When Zr$_5$Sb$_4$(11$\bar{2}$2) (P6$_3$/mcm) is calculated with r2SCAN, the electron work function is 4.02 eV.

We ran r2SCAN on Nb$_2$LiO$_5$(100) (Cmcm) and found that its electron work function is 3.73 eV.